Computed values

Ca4Mg2As2BiSb (Cm) by LDA (remark: doubtful: it includes the strain energy of another functional's geometry) => Ca2MgAsSb–Ca2MgAsBi mixing energy (Cmc21 endmembers as reference) 1.517 meV atom⁻¹